First-principles data

compound & space group & functional & Au–In nearest-neighbor distance [Å] & Sr–Au nearest-neighbor distance [Å] \\
\hline
SrAu$_{2}$In$_{2}$ & #62 & r2SCAN meta-GGA & 2.71 & 3.23 \\